DFT results

Crystal & Space group & System & Theory & Result \\
\hline
MgLa₂TlN & P4/mmm & - & r2SCAN-L & atomic volume 23.9 A^3/atom \\
Cs₂KAl₃Bi₃H₃ & R3 & - & r2SCAN+D3(BJ) & average electron effective mass 0.08 mₑ \\
K2PtS2 & Immm & +3% biaxial strain in the (010) plane & r2SCAN & longest center-to-vertex distance in the K coordination polyhedron 4.097 Å; strain perpendicular to the (010) plane -2.026 % \\
half-Heusler TiIrAs & F-43m & - & HSE06 & calculated E_g 1.57 eV \\
PdAgZnIn & F-43m & - & r2SCAN & atomic volume 16.6 A^3/atom \\
In3AlP2 & Ibam & - & HSE06 & N(E) within ~0.4 eV of E_F 0.217 states/eV per atom \\
Mg3CdO4 & Cmmm & at 10 GPa & AM05 & atomic volume 9.9 A^3/atom \\
Ca₃MgAg₂ & P4/mmm & - & PET-MAD-S 1.6 (machine-learned potential) & atomic volume 27.0 A^3/atom \\